Relaxed structures from a DFT study of interstitial H in amorphous In-Sn oxide (In:Sn = 5:1)

They can include metastable forms and reference structures, such as a clean host or a free molecule. Learned potentials proposed many of the starting structures, and made any amorphous part.

A periodic cell (HIn50O95Sn10, charge -1), relaxed in r2SCAN:
156
Lattice="12.685 0 0 0 12.685 0 0 0 12.685" pbc="T T T"
O 1.678 6.542 0.013
Sn 9.837 9.731 0.225
O 10.001 2.493 0.3
O 1.894 2.633 0.53
In 7.477 11.989 0.465
In 8.121 3.34 0.739
O 6.732 6.695 0.728
In 3.121 7.878 0.902
O 2.236 12.557 0.918
In 8.958 6.424 1.023
O 12.303 4.546 1.122
O 3.893 5.332 1.078
O 1.143 9.197 1.069
O 3.654 10.019 1.148
O 5.54 12.146 1.062
In 10.226 0.657 1.217
In 1.744 4.767 1.191
O 7.996 1.178 1.274
O 4.534 2.161 1.363
O 9.399 11.323 1.446
O 6.426 9.339 1.486
O 12.301 0.808 1.566
O 11.128 9.316 1.685
O 6.598 3.6 2.19
O 9.146 4.58 2.231
In 12.62 7.832 2.174
In 1.981 10.785 2.279
In 2.869 1.508 2.405
O 10.853 6.676 2.475
In 4.605 4.196 2.634
O 8.411 7.685 2.632
In 5.249 10.688 2.625
In 6.394 1.383 2.665
O 1.692 6.768 2.697
Sn 6.373 7.726 2.687
O 4.292 7.877 2.73
O 2.403 3.657 2.921
In 11.183 4.58 2.863
In 10.696 10.799 3.119
O 3.579 11.784 3.266
O 10.371 0.209 3.375
O 6.718 12.099 3.408
O 0.064 11.191 3.498
In 12.465 0.829 3.745
O 6.354 5.982 3.692
O 4.757 2.197 3.841
In 7.801 4.368 3.868
O 1.79 0.894 4.036
O 11.079 2.77 3.96
Sn 9.841 7.657 4.026
O 8.047 2.255 4.059
O 2.006 9.326 4.106
Sn 2.93 7.464 4.194
O 12.014 8.326 4.174
O 6.271 9.319 4.159
O 9.386 9.687 4.218
O 3.857 5.488 4.292
O 12.472 5.1 4.53
In 7.772 10.966 4.712
In 1.997 4.514 4.776
O 9.101 5.766 4.816
Sn 9.658 1.433 4.884
Sn 0.288 9.907 5.178
In 2.962 12.023 5.183
O 11.618 1.042 5.745
Sn 5.004 2.472 5.743
O 6.42 3.985 5.709
In 5.477 5.968 5.659
O 1.853 6.429 5.795
O 4.114 7.812 5.827
O 8.831 12.545 5.792
O 1.011 3.03 5.86
In 11.697 3.528 5.925
In 12.387 6.802 5.901
O 10.279 7.732 6
O 4.736 11.087 5.96
O 1.266 11.405 6.117
H 6.731 7.34 6.177
O 11.278 10.65 6.179
In 5.7 9.23 6.256
O 3.54 3.649 6.361
O 3.575 0.997 6.453
O 6.33 1.248 6.539
O 9.618 2.782 6.502
O 0.455 8.596 6.671
O 7.726 10.224 6.669
O 11.166 5.361 6.934
In 9.153 6.077 6.909
Sn 2.199 2.293 7.228
In 9.708 9.418 7.174
In 12.305 12.27 7.165
In 7.429 2.941 7.414
In 5.029 12.412 7.5
In 2.999 7.037 7.617
O 5.045 5.934 7.732
In 8.484 12.316 7.8
O 8.132 4.727 8.149
O 8.46 7.665 8.084
O 1.069 0.924 8.217
O 12.198 3.295 8.277
O 5.352 8.874 8.32
In 10.411 2.245 8.425
O 10.773 0.207 8.524
O 0.584 6.688 8.535
O 2.424 8.812 8.542
O 5.662 2.775 8.701
O 11.004 8.677 8.711
Sn 0.357 8.812 8.687
O 8.38 1.559 8.792
In 6.519 7.207 8.846
O 3.581 11.687 8.76
O 6.591 12.158 8.775
O 2.532 3.313 8.883
O 0.159 10.907 8.945
In 11.745 5.322 8.965
O 9.181 10.763 9.09
In 4.421 4.423 9.173
O 3.188 6.12 9.521
In 3.93 9.779 9.608
In 1.821 12.197 9.733
O 10.038 6.019 9.854
In 0.822 2.772 9.952
In 9.57 8.01 10.111
In 6.263 1.383 10.175
O 10.054 3.268 10.214
In 7.302 10.702 10.162
In 11.051 11.577 10.195
In 8.361 4.698 10.305
O 6.447 5.703 10.352
O 7.441 8.479 10.362
In 1.515 6.453 10.643
O 0.607 8.346 10.649
O 0.155 4.748 10.722
O 2.043 1.276 10.932
In 9.131 1.552 11.128
O 5.403 10.306 11.093
O 2.571 10.637 11.096
O 7.556 0.042 11.152
O 4.651 0.663 11.24
O 4.356 3.995 11.23
O 12.227 2.124 11.447
O 7.447 2.907 11.35
O 11.118 9.877 11.412
O 0.233 12.001 11.443
O 10.193 12.628 11.806
In 0.633 9.97 11.881
O 4.47 7.668 11.957
In 3.703 2.271 12.106
In 11.249 3.941 12.063
In 5.196 5.692 12.134
In 6.359 8.632 12.213
O 8.029 10.228 12.156
O 9.188 4.928 12.276
O 9.526 7.857 12.3
In 4.071 11.575 12.351
Sn 0.757 0.966 12.583

A periodic cell (HIn50O95Sn10, charge -1), relaxed in HSE06:
156
Lattice="12.685 0 0 0 12.685 0 0 0 12.685" pbc="T T T"
Sn 9.835 9.738 0.211
O 10.002 2.491 0.303
O 1.901 2.633 0.538
In 7.482 12.021 0.461
O 6.743 6.681 0.73
In 8.14 3.344 0.756
In 3.134 7.89 0.881
O 2.239 12.555 0.925
In 8.96 6.433 1.02
O 5.548 12.085 1.036
O 12.316 4.554 1.131
O 3.916 5.279 1.071
O 1.111 9.212 1.069
O 3.636 10.004 1.121
In 10.251 0.657 1.192
In 1.756 4.792 1.207
O 8.002 1.183 1.295
O 4.523 2.172 1.375
O 9.425 11.341 1.411
O 6.405 9.299 1.48
O 12.313 0.799 1.552
O 11.085 9.294 1.692
O 6.622 3.589 2.212
O 9.157 4.589 2.24
In 12.614 7.861 2.209
In 1.987 10.768 2.274
In 2.848 1.536 2.375
O 10.857 6.68 2.497
In 4.611 4.161 2.629
O 8.399 7.657 2.646
In 5.262 10.675 2.606
O 1.671 6.758 2.685
Sn 6.364 7.705 2.68
O 4.278 7.843 2.714
In 6.484 1.403 2.761
O 2.397 3.666 2.932
In 11.194 4.585 2.865
In 10.689 10.803 3.094
O 3.577 11.678 3.296
O 10.375 0.213 3.353
O 6.724 12.088 3.413
O 0.049 11.163 3.493
In 12.48 0.793 3.727
O 6.353 5.981 3.705
O 4.796 2.196 3.85
In 7.811 4.384 3.873
O 1.807 0.863 3.991
O 11.099 2.775 3.964
Sn 9.83 7.659 4.028
O 8.088 2.272 4.095
O 1.962 9.272 4.094
O 6.262 9.312 4.146
Sn 2.921 7.442 4.178
O 11.994 8.321 4.194
O 9.385 9.693 4.186
O 3.854 5.474 4.295
O 12.469 5.108 4.54
In 7.78 10.952 4.71
In 1.994 4.513 4.787
O 9.088 5.771 4.831
Sn 9.701 1.421 4.888
Sn 0.276 9.893 5.18
In 2.969 12.013 5.186
O 11.641 0.984 5.7
Sn 4.99 2.485 5.746
O 6.408 3.983 5.728
In 5.469 5.965 5.66
O 1.85 6.431 5.796
O 4.105 7.805 5.804
O 8.817 12.558 5.79
O 1.001 3.035 5.869
In 11.695 3.548 5.915
In 12.384 6.804 5.904
O 10.249 7.737 5.997
O 4.73 11.082 5.995
O 1.261 11.392 6.086
H 6.71 7.345 6.18
In 5.691 9.224 6.239
O 11.279 10.632 6.195
O 3.565 0.997 6.44
O 3.521 3.631 6.364
O 9.688 2.76 6.497
O 6.299 1.274 6.561
O 7.735 10.202 6.65
O 0.424 8.593 6.685
O 11.17 5.373 6.939
In 9.152 6.069 6.911
Sn 2.181 2.273 7.219
In 9.705 9.417 7.178
In 12.306 12.252 7.156
In 7.407 2.942 7.437
In 5.026 12.424 7.505
In 3.025 7.07 7.604
O 5.045 5.923 7.738
In 8.48 12.331 7.795
O 8.44 7.634 8.089
O 1.071 0.903 8.192
O 8.188 4.684 8.15
O 12.2 3.301 8.3
O 5.301 8.835 8.293
In 10.419 2.247 8.43
O 10.797 0.218 8.519
O 2.404 8.807 8.549
O 0.522 6.712 8.572
O 5.669 2.792 8.738
O 10.97 8.714 8.743
Sn 0.332 8.813 8.697
O 8.391 1.565 8.773
O 3.576 11.716 8.762
O 6.591 12.168 8.769
O 2.526 3.275 8.872
In 6.503 7.216 8.853
O 0.157 10.904 8.948
In 11.729 5.315 8.974
O 9.165 10.802 9.086
In 4.377 4.413 9.157
O 3.13 6.094 9.471
In 3.918 9.807 9.573
In 1.814 12.216 9.734
O 10.033 6.017 9.86
In 0.823 2.797 9.965
In 9.532 7.988 10.096
In 6.252 1.405 10.203
O 10.061 3.26 10.22
In 7.306 10.735 10.175
In 11.052 11.586 10.185
In 8.374 4.698 10.315
O 7.434 8.516 10.348
O 6.496 5.74 10.373
In 1.495 6.472 10.629
O 0.148 4.76 10.726
O 0.614 8.372 10.654
O 2.044 1.294 10.928
In 9.128 1.572 11.124
O 5.395 10.303 11.06
O 2.576 10.658 11.081
O 7.549 0.068 11.155
O 4.374 4.004 11.212
O 4.652 0.689 11.268
O 7.461 2.917 11.368
O 11.139 9.927 11.444
O 0.25 12.019 11.435
O 12.257 2.149 11.471
O 10.199 12.662 11.772
In 0.643 9.994 11.877
O 4.499 7.651 11.965
In 3.711 2.3 12.12
In 11.26 3.937 12.083
In 5.213 5.686 12.137
In 6.36 8.639 12.2
O 8.023 10.25 12.167
O 9.211 4.928 12.29
O 9.503 7.875 12.286
In 4.077 11.567 12.335
Sn 0.778 0.968 12.579
O 1.744 6.532 12.671

A periodic cell (HIn50O95Sn10, charge +1), relaxed in r2SCAN:
156
Lattice="12.685 0 0 0 12.685 0 0 0 12.685" pbc="T T T"
O 1.704 6.569 0.1
O 9.999 2.515 0.258
Sn 9.848 9.746 0.319
In 7.503 11.991 0.451
O 1.888 2.651 0.555
In 8.136 3.368 0.733
O 6.782 6.71 0.74
In 3.195 7.904 0.925
O 2.259 12.57 0.923
O 3.917 5.338 1.116
In 9.012 6.427 1.06
O 1.18 9.188 1.069
O 3.688 10.029 1.147
O 5.575 12.158 1.064
In 10.227 0.694 1.224
O 12.337 4.56 1.212
O 8.017 1.198 1.261
In 1.766 4.779 1.292
O 4.538 2.195 1.357
O 6.453 9.337 1.466
O 9.392 11.347 1.476
O 12.301 0.835 1.573
O 11.204 9.384 1.723
O 6.616 3.65 2.196
O 9.18 4.582 2.193
In 12.681 7.852 2.238
In 2.009 10.808 2.266
In 2.894 1.499 2.422
O 10.905 6.717 2.476
In 4.605 4.146 2.647
O 8.496 7.77 2.621
In 5.3 10.686 2.62
In 6.437 1.384 2.662
O 1.746 6.756 2.74
Sn 6.455 7.76 2.721
O 4.369 7.878 2.735
O 2.431 3.648 2.988
In 11.194 4.654 2.957
In 10.751 10.853 3.168
O 3.628 11.762 3.268
O 10.415 0.249 3.388
O 6.739 12.107 3.424
O 0.138 11.18 3.501
In 12.5 0.903 3.751
O 4.804 2.16 3.841
In 7.848 4.377 3.85
O 6.527 6.095 3.846
O 1.822 0.853 4.045
O 8.076 2.261 4.033
O 11.094 2.818 3.991
Sn 9.891 7.688 4.058
O 2.079 9.292 4.121
Sn 3.033 7.435 4.206
O 6.381 9.32 4.192
O 3.956 5.46 4.32
O 12.013 8.3 4.258
O 9.464 9.733 4.297
O 12.544 5.139 4.618
O 9.301 5.713 4.711
In 7.798 10.982 4.724
Sn 9.671 1.458 4.902
In 2.07 4.551 4.851
Sn 0.387 9.903 5.162
In 3.052 11.941 5.192
Sn 5.063 2.433 5.741
O 6.478 3.957 5.723
In 5.588 5.921 5.744
O 11.642 1.101 5.764
O 1.966 6.516 5.848
O 4.35 7.785 5.762
O 8.882 12.537 5.808
O 1.049 3.031 5.854
In 11.727 3.543 5.952
In 12.414 6.774 6.015
O 4.834 11.007 6.019
O 10.123 7.762 6.108
O 11.385 10.754 6.082
O 1.356 11.37 6.155
In 5.904 9.173 6.324
O 3.631 0.939 6.43
O 3.594 3.586 6.398
O 9.564 2.776 6.532
O 6.38 1.244 6.605
O 0.42 8.627 6.695
O 7.819 10.228 6.725
In 9.026 6.057 6.797
O 7.144 7.213 6.778
O 11.046 5.328 6.943
In 9.883 9.637 7.033
In 12.378 12.319 7.144
Sn 2.224 2.213 7.179
In 7.421 2.971 7.493
In 5.05 12.386 7.523
In 3.296 7.257 7.592
O 4.952 5.838 7.793
In 8.487 12.377 7.815
O 1.096 0.889 8.208
O 8.03 4.821 8.172
O 12.213 3.298 8.255
O 5.131 8.652 8.321
In 10.431 2.235 8.401
H 1.168 6.176 8.432
O 0.283 6.616 8.362
O 10.827 0.225 8.509
O 2.371 8.796 8.635
O 10.985 8.758 8.636
Sn 0.34 8.894 8.678
O 5.657 2.789 8.769
In 6.495 7.084 8.822
O 3.607 11.674 8.801
O 6.615 12.16 8.795
O 8.412 1.589 8.873
O 2.518 3.163 8.877
In 11.45 5.206 9.029
O 0.168 10.935 8.974
In 4.238 4.356 9.116
O 9.245 10.837 9.087
O 2.708 5.971 9.223
O 9.769 6.302 9.546
In 3.938 9.782 9.662
In 1.845 12.204 9.761
In 0.793 2.785 9.939
O 10.106 3.449 10.113
O 7.608 8.496 10.082
In 6.258 1.389 10.213
In 7.372 10.728 10.156
In 11.066 11.637 10.217
In 8.358 4.797 10.335
In 9.775 8.238 10.275
O 6.484 5.794 10.466
O 0.475 8.279 10.619
O 0.061 4.828 10.701
In 1.492 6.446 10.792
O 2.014 1.277 10.948
In 9.153 1.622 11.099
O 5.469 10.276 11.083
O 2.574 10.617 11.125
O 7.575 0.066 11.165
O 4.198 4.106 11.197
O 4.63 0.693 11.265
O 7.478 2.971 11.36
O 11.039 9.86 11.389
O 12.225 2.157 11.453
O 0.222 11.97 11.492
O 10.191 12.682 11.805
O 4.494 7.656 11.921
In 0.635 9.933 11.881
In 3.679 2.321 12.105
O 8.055 10.184 12.134
In 11.302 3.966 12.159
O 9.311 5 12.238
In 5.216 5.675 12.187
In 6.425 8.599 12.174
O 9.548 7.884 12.369
In 4.095 11.59 12.368
Sn 0.761 0.976 12.6

A periodic cell (HIn50O95Sn10, charge +1), relaxed in HSE06:
156
Lattice="12.685 0 0 0 12.685 0 0 0 12.685" pbc="T T T"
O 1.764 6.558 0.08
O 9.997 2.514 0.26
Sn 9.838 9.76 0.298
In 7.5 12.03 0.431
O 1.894 2.638 0.561
In 8.148 3.368 0.745
O 6.788 6.699 0.749
In 3.207 7.909 0.918
O 2.257 12.557 0.923
O 5.578 12.092 1.031
O 3.938 5.291 1.111
In 9.007 6.432 1.064
O 1.152 9.195 1.064
O 3.67 10.011 1.127
In 10.245 0.695 1.194
O 12.351 4.568 1.209
O 8.018 1.203 1.282
In 1.778 4.798 1.306
O 4.526 2.202 1.368
O 9.405 11.368 1.431
O 6.436 9.303 1.482
O 12.308 0.819 1.553
O 11.178 9.38 1.705
O 6.639 3.636 2.221
O 9.19 4.588 2.199
In 12.673 7.875 2.267
In 2.01 10.79 2.261
In 2.873 1.52 2.386
O 10.907 6.725 2.492
In 4.612 4.115 2.643
O 8.477 7.729 2.649
In 5.309 10.681 2.604
O 1.728 6.751 2.734
Sn 6.443 7.739 2.731
O 4.356 7.845 2.734
In 6.536 1.405 2.769
In 11.207 4.658 2.947
O 2.43 3.653 2.99
In 10.751 10.864 3.124
O 3.62 11.663 3.297
O 10.418 0.255 3.36
O 6.742 12.096 3.431
O 0.126 11.15 3.496
In 12.511 0.882 3.727
O 4.847 2.16 3.853
In 7.862 4.397 3.853
O 6.52 6.09 3.87
O 1.833 0.835 3.995
O 11.122 2.821 3.989
O 8.121 2.285 4.072
Sn 9.882 7.695 4.062
O 2.029 9.236 4.116
Sn 3.022 7.414 4.201
O 6.372 9.31 4.192
O 9.468 9.747 4.235
O 3.951 5.445 4.324
O 11.989 8.291 4.278
O 12.546 5.139 4.614
O 9.299 5.716 4.72
In 7.813 10.962 4.711
Sn 9.72 1.449 4.903
In 2.068 4.539 4.851
Sn 0.368 9.893 5.165
In 3.049 11.941 5.196
O 11.668 1.046 5.713
Sn 5.049 2.443 5.749
O 6.464 3.954 5.753
In 5.573 5.914 5.758
O 1.965 6.503 5.844
O 4.337 7.771 5.763
O 8.867 12.553 5.796
O 1.037 3.044 5.874
In 11.72 3.569 5.944
In 12.436 6.771 6
O 4.809 11.004 6.05
O 10.046 7.792 6.102
O 11.382 10.729 6.115
O 1.343 11.364 6.125
In 5.886 9.174 6.31
O 3.615 0.944 6.422
O 3.577 3.573 6.397
O 9.65 2.77 6.516
O 6.348 1.265 6.628
O 0.4 8.618 6.7
O 7.812 10.217 6.696
In 9.019 6.06 6.784
O 7.123 7.182 6.808
O 11.065 5.37 6.936
In 9.871 9.642 7.066
In 12.376 12.31 7.135
Sn 2.212 2.212 7.18
In 7.397 2.98 7.518
In 5.04 12.395 7.525
In 3.292 7.254 7.598
O 4.932 5.834 7.81
In 8.454 12.392 7.793
O 1.101 0.879 8.187
O 8.112 4.784 8.172
O 12.203 3.313 8.272
O 5.121 8.656 8.31
In 10.433 2.238 8.403
O 0.289 6.629 8.386
O 10.867 0.244 8.517
H 1.174 6.199 8.455
O 2.365 8.796 8.622
O 10.976 8.763 8.657
Sn 0.333 8.896 8.678
O 8.416 1.591 8.834
O 5.66 2.806 8.802
In 6.477 7.106 8.837
O 3.598 11.7 8.803
O 6.605 12.156 8.787
O 2.502 3.164 8.871
In 11.46 5.217 9.018
O 0.173 10.928 8.976
In 4.214 4.357 9.126
O 9.232 10.875 9.053
O 2.694 5.981 9.237
O 9.803 6.285 9.598
In 3.928 9.807 9.626
In 1.835 12.216 9.755
In 0.785 2.799 9.945
O 10.098 3.418 10.127
O 7.625 8.515 10.067
In 6.245 1.407 10.236
In 7.373 10.735 10.15
In 11.063 11.643 10.202
In 8.377 4.801 10.346
In 9.771 8.221 10.287
O 6.518 5.816 10.468
O 0.487 8.302 10.619
O 0.049 4.838 10.702
In 1.465 6.455 10.791
O 2.007 1.281 10.939
O 5.462 10.262 11.05
In 9.149 1.641 11.089
O 2.576 10.631 11.107
O 7.572 0.088 11.15
O 4.234 4.1 11.195
O 4.63 0.71 11.289
O 7.487 2.978 11.376
O 11.016 9.872 11.375
O 12.255 2.181 11.477
O 0.221 11.969 11.491
O 10.194 0.026 11.768
O 4.527 7.648 11.948
In 0.647 9.947 11.874
In 3.686 2.337 12.121
O 8.033 10.204 12.138
In 11.304 3.965 12.169
In 5.23 5.678 12.188
In 6.42 8.617 12.187
O 9.322 4.999 12.254
O 9.517 7.902 12.377
In 4.094 11.576 12.353
Sn 0.775 0.97 12.592

A periodic cell (HIn50O95Sn10, charge +1), relaxed in r2SCAN:
156
Lattice="12.685 0 0 0 12.685 0 0 0 12.685" pbc="T T T"
O 9.992 2.506 0.277
Sn 9.791 9.814 0.322
O 1.884 2.66 0.535
In 7.447 12.051 0.469
In 8.132 3.386 0.75
O 6.872 6.503 0.856
In 3.3 7.88 0.856
O 2.244 12.562 0.901
O 5.506 12.09 1.019
O 3.953 5.399 1.093
O 1.119 9.214 1.07
O 3.648 9.996 1.081
In 10.213 0.692 1.247
O 12.364 4.584 1.178
In 1.784 4.864 1.228
In 9.121 6.38 1.155
O 7.988 1.225 1.29
O 4.543 2.21 1.359
O 6.504 9.23 1.457
O 9.336 11.366 1.514
O 12.296 0.844 1.575
O 11.11 9.352 1.724
O 6.629 3.645 2.244
O 9.222 4.521 2.241
In 12.682 7.878 2.258
In 1.995 10.777 2.265
In 2.869 1.558 2.386
O 10.926 6.688 2.479
In 5.291 10.611 2.549
In 4.617 4.173 2.627
In 6.465 1.412 2.749
O 1.738 6.736 2.702
O 8.511 7.73 2.679
O 4.376 7.897 2.741
Sn 6.469 7.718 2.772
O 2.435 3.686 2.929
In 11.256 4.614 2.948
In 10.71 10.83 3.196
O 3.626 11.653 3.267
O 10.409 0.235 3.397
O 6.729 12.076 3.356
O 0.109 11.174 3.476
In 12.504 0.869 3.756
O 4.793 2.182 3.857
In 7.866 4.37 3.888
O 6.52 6.072 3.895
O 1.84 0.835 3.991
O 11.117 2.794 3.997
O 8.082 2.25 4.082
Sn 9.909 7.67 4.093
O 2.021 9.243 4.079
Sn 3.027 7.427 4.192
O 11.974 8.317 4.242
O 6.354 9.305 4.204
O 3.944 5.467 4.304
O 9.426 9.727 4.352
O 12.542 5.135 4.622
O 9.297 5.704 4.745
In 7.743 10.992 4.728
In 2.05 4.532 4.806
Sn 9.692 1.439 4.923
Sn 0.377 9.917 5.145
In 3.059 11.982 5.174
O 6.479 3.97 5.749
O 11.649 1.08 5.761
Sn 5.048 2.473 5.758
O 1.047 3.004 5.823
In 5.564 5.94 5.771
O 1.938 6.471 5.832
O 4.276 7.77 5.816
O 8.86 12.533 5.817
In 11.727 3.541 5.962
O 11.375 10.781 6.039
O 4.83 11.051 6.018
In 12.439 6.756 6.077
O 10.123 7.755 6.129
O 1.349 11.398 6.117
In 5.842 9.182 6.325
O 3.613 0.99 6.42
O 3.574 3.633 6.395
O 9.588 2.775 6.535
O 6.374 1.255 6.583
O 0.393 8.64 6.657
O 7.784 10.253 6.731
In 9.017 6.066 6.821
O 7.138 7.218 6.814
O 11.059 5.345 6.942
In 9.847 9.665 6.944
Sn 2.216 2.262 7.198
In 12.369 12.313 7.152
In 7.437 2.974 7.486
In 5.048 12.445 7.509
In 3.089 7.064 7.616
O 4.946 5.841 7.786
In 8.441 12.379 7.827
O 1.067 0.942 8.211
O 8.09 4.795 8.201
O 12.2 3.328 8.25
O 5.221 8.793 8.34
In 10.423 2.259 8.428
O 10.83 0.246 8.521
O 0.374 6.713 8.466
O 2.326 8.764 8.547
O 10.914 8.849 8.594
O 5.647 2.782 8.733
Sn 0.278 8.835 8.654
O 3.514 11.78 8.709
In 6.423 7.136 8.839
O 6.56 12.148 8.827
O 8.39 1.589 8.868
O 2.484 3.268 8.878
O 0.14 10.925 8.949
In 11.571 5.312 8.992
O 9.195 10.889 9.129
In 4.279 4.358 9.157
In 3.811 9.872 9.428
O 3.087 6.108 9.518
O 9.848 6.312 9.61
In 1.766 12.231 9.743
In 0.767 2.789 9.934
O 7.622 8.53 10.104
In 6.247 1.448 10.237
O 10.098 3.4 10.166
In 9.781 8.27 10.248
In 7.328 10.724 10.168
In 11.024 11.621 10.205
In 8.425 4.812 10.35
O 6.602 5.896 10.514
In 1.419 6.48 10.606
O 0.415 8.334 10.63
O 0.076 4.797 10.711
O 1.994 1.284 10.941
O 5.282 10.268 11.018
O 2.541 10.634 11.048
In 9.15 1.61 11.12
O 7.533 0.097 11.175
O 4.609 0.689 11.242
O 4.42 4.007 11.218
O 12.2 2.129 11.443
O 7.492 3.001 11.378
H 5.074 9.388 11.446
O 10.951 9.816 11.383
O 0.178 11.964 11.489
O 10.154 12.639 11.835
In 0.643 9.945 11.875
O 4.829 7.783 11.986
In 3.677 2.312 12.11
In 11.303 3.949 12.146
O 7.984 10.26 12.141
In 5.26 5.681 12.162
O 9.375 5.025 12.269
In 6.949 8.28 12.272
O 9.223 7.954 12.411
In 3.976 11.639 12.361
Sn 0.739 0.978 12.594
O 1.839 6.604 12.631

A periodic cell (HIn50O95Sn10, charge +1), relaxed in HSE06:
156
Lattice="12.685 0 0 0 12.685 0 0 0 12.685" pbc="T T T"
O 9.992 2.502 0.283
Sn 9.779 9.823 0.302
In 7.439 12.084 0.443
O 1.872 2.643 0.539
In 8.144 3.379 0.765
O 6.881 6.49 0.846
In 3.364 7.856 0.843
O 2.25 12.546 0.89
O 5.51 12.023 0.991
O 3.974 5.401 1.091
O 1.048 9.262 1.085
O 3.624 9.962 1.056
In 10.231 0.69 1.217
O 12.373 4.591 1.176
In 9.122 6.378 1.161
O 7.985 1.224 1.309
In 1.786 4.904 1.254
O 4.507 2.25 1.355
O 6.488 9.197 1.482
O 9.345 11.389 1.465
O 12.305 0.81 1.554
O 11.064 9.338 1.718
O 9.229 4.524 2.248
In 2.837 1.588 2.344
O 6.649 3.634 2.267
In 12.671 7.897 2.277
In 1.995 10.752 2.263
O 10.922 6.695 2.488
In 5.299 10.604 2.542
In 4.622 4.148 2.608
O 1.711 6.728 2.715
O 8.488 7.685 2.702
O 4.37 7.871 2.749
Sn 6.46 7.706 2.8
In 6.573 1.422 2.858
O 2.434 3.699 2.925
In 11.263 4.615 2.939
In 10.71 10.847 3.144
O 3.613 11.541 3.298
O 10.407 0.245 3.366
O 6.724 12.068 3.38
O 0.091 11.147 3.487
In 12.516 0.842 3.732
O 1.854 0.817 3.938
O 4.843 2.175 3.855
In 7.877 4.393 3.892
O 6.515 6.07 3.922
O 11.153 2.796 3.997
O 8.134 2.281 4.125
Sn 9.893 7.689 4.093
O 1.965 9.19 4.084
Sn 3.017 7.412 4.193
O 6.349 9.296 4.213
O 3.937 5.458 4.301
O 11.952 8.292 4.268
O 9.433 9.746 4.275
O 12.549 5.132 4.605
O 9.306 5.707 4.749
In 7.77 10.971 4.716
In 2.052 4.521 4.805
Sn 9.747 1.435 4.927
Sn 0.35 9.909 5.16
In 3.05 11.979 5.173
O 11.679 1.014 5.708
Sn 5.033 2.48 5.75
O 1.034 3.023 5.845
O 6.463 3.967 5.778
In 5.543 5.935 5.786
O 1.935 6.454 5.835
O 4.262 7.76 5.816
O 8.847 12.558 5.804
In 11.723 3.58 5.957
In 12.456 6.767 6.015
O 4.795 11.05 6.048
O 10.02 7.799 6.119
O 11.366 10.747 6.091
O 1.335 11.391 6.093
In 5.819 9.191 6.317
O 3.597 0.993 6.406
O 3.558 3.616 6.381
O 9.688 2.776 6.518
O 6.337 1.281 6.612
O 0.372 8.624 6.668
O 7.78 10.246 6.7
In 9.012 6.07 6.802
O 7.116 7.174 6.845
O 11.096 5.414 6.931
In 9.834 9.67 7.014
In 12.364 12.305 7.148
Sn 2.207 2.258 7.194
In 7.403 2.989 7.515
In 5.038 12.455 7.51
In 3.056 7.05 7.626
O 4.911 5.843 7.796
In 8.405 12.397 7.799
O 1.068 0.938 8.189
O 8.193 4.753 8.193
O 12.185 3.36 8.269
O 5.236 8.816 8.335
In 10.423 2.268 8.431
O 10.87 0.271 8.537
O 0.41 6.733 8.525
O 2.33 8.773 8.528
O 10.915 8.821 8.623
Sn 0.28 8.835 8.664
O 3.51 11.81 8.714
O 8.392 1.593 8.823
O 5.655 2.808 8.783
In 6.399 7.151 8.848
O 6.556 12.131 8.813
O 2.481 3.256 8.87
O 0.142 10.918 8.948
In 11.6 5.347 8.978
O 9.191 10.91 9.073
In 4.257 4.367 9.175
In 3.805 9.898 9.39
O 3.063 6.105 9.526
O 9.892 6.288 9.678
In 1.756 12.246 9.732
In 0.762 2.814 9.936
O 7.636 8.529 10.11
O 10.082 3.358 10.189
In 7.338 10.717 10.151
In 11.024 11.624 10.189
In 6.234 1.47 10.271
In 9.781 8.243 10.269
In 8.448 4.807 10.357
O 6.613 5.87 10.477
In 1.411 6.496 10.625
O 0.445 8.371 10.642
O 0.072 4.81 10.716
O 1.986 1.291 10.927
O 5.276 10.261 10.976
O 2.55 10.659 11.026
In 9.147 1.621 11.116
O 7.534 0.113 11.155
O 4.413 4.017 11.227
O 4.612 0.709 11.276
O 7.496 3.001 11.401
H 5.088 9.384 11.397
O 10.909 9.824 11.361
O 12.227 2.151 11.458
O 0.179 11.964 11.481
O 10.159 12.66 11.799
In 0.68 9.97 11.876
O 4.873 7.764 11.979
In 3.664 2.328 12.114
O 7.961 10.272 12.14
In 11.307 3.947 12.152
In 5.294 5.67 12.158
O 9.382 5.016 12.286
In 6.956 8.288 12.297
O 9.204 7.964 12.429
In 3.972 11.626 12.353
Sn 0.749 0.97 12.58
O 1.875 6.622 12.637
